We ran SevenNet-0 (machine-learned potential) on the neutral rhodium vacancy (V(Rh)) (8-fold site) in Mg₄Rh₃Ni (R3̄m, no. 166) (32-atom cell, μ_i = μ_i(pure element)) and found that its E_f is 1.10 eV. We ran r2SCAN+D4 on the neutral copper vacancy (V(Cu)) in LaCu₂O₄ (I4₁/a, no. 88) (28-atom cell, μ_i = μ_i(pure element)) (remark: doubtful: it includes the strain energy of another functional's geometry) and found that its E_f is 3.22 eV. When the neutral oxygen vacancy (V(O)) (site 1 of 4) in AlSeO₄F (P1̄, no. 2) (28-atom cell, μ_i = μ_i(pure element)) is calculated with MACE-MPA-0+D3(BJ) (machine-learned potential) (remark: doubtful), the E_f is 1.24 eV. We ran GGA-PBEsol on the neutral zinc self-interstitial (Znᵢ) in indium gallium zinc oxide (R3m, no. 160) (28-atom cell, μ_i = μ_i(pure element)) and found that its E_f is 3.59 eV. When the neutral scandium vacancy (V(Sc)) in ScHfTaO₆ (P4₂nm, no. 102) (36-atom cell, μ_i = μ_i(pure element)) is calculated with r²SCAN, the E_f is 15.13 eV. When a neutral F vacancy (12-fold site) in Na2ThF6 (P321) (27-atom cell, from the pure elements) is calculated with r²SCAN, the E_f is 6.70 eV. When the neutral selenium vacancy (V(Se)) in HgGa₂Se₂Te₂ (C2, no. 5) (35-atom cell, μ_i = μ_i(pure element)) is calculated with LDA (remark: doubtful: it includes the strain energy of another functional's geometry), the E_f is 2.39 eV. We ran MS0 on the neutral sulfur vacancy (V(S)) in Mg₂STe (R3m, no. 160) (64-atom cell, μ_i = μ_i(pure element)) (remark: doubtful: it includes the strain energy of another functional's geometry) and found that its E_f is 4.57 eV. When the neutral indium self-interstitial (Inᵢ) in CoNi₂InSb (P6̄m2, no. 187) (30-atom cell, μ_i = μ_i(pure element)) is calculated with HSE06 (remark: doubtful: it includes the strain energy of another functional's geometry), the E_f is -0.23 eV. We ran r²SCAN on the neutral oxygen vacancy (V(O)) (site 2 of 2) in magnesium carbonate (P321, no. 150) (45-atom cell, μ_i = μ_i(pure element)) and found that its E_f is 5.15 eV. When a neutral Y-on-In antisite (9-fold site) in Y3PdIn5 (P31m) (27-atom cell, from the pure elements) is calculated with HSE06 (remark: doubtful: it includes the strain energy of another functional's geometry), the E_f is 2.86 eV. When neutral tantalum on the hafnium site (Ta(Hf)) (next to 4 C and 2 N) in Hf₂Ta₂C₃N (Pmmm, no. 47) (32-atom cell, μ_i = μ_i(pure element)) is calculated with r²SCAN (remark: doubtful), the E_f is 1.33 eV.